| crystal | space group | method | near-Fermi-level density of states (DOS, window half-width ≈ 0.4 eV) [states/eV per atom] |
|---|---|---|---|
| MgPd2Sb (magnesium palladium antimonide) | No. 71 | BLYP | 0.341 |